Simulation summary

BaSF (C2/m) was studied in r2SCAN, where its net magnetic moment μ equals 0.0 μB/atom.